Simulation summary

crystal & symmetry & functional & remark & density of states within about 0.2 eV of the Fermi energy [states/eV per atom] & spin polarisation of the electronic states near the Fermi level [%] & Hill shear modulus [GPa] & VRH Young's modulus [GPa] & elastic constant C$_{11}$ [GPa] & elastic constant C$_{12}$ [GPa] \\
\hline
tetragonal Mg$_2$CoPtCu$_4$ & I4/mmm & DFT (PBEsol) & not the ground state & 0.507 & -57.22 & 62.63 & 163.2 & 221.3 & 63.90 \\